First-principles data

## Na2SCl4IBr (space group I4)
r²SCAN+D3(BJ)-ATM+SOC results
energy of formation: -1.0 eV/atom

## Pt4Pd (space group R-3m)
r2SCAN meta-GGA results
energy of formation: 0.0 eV/atom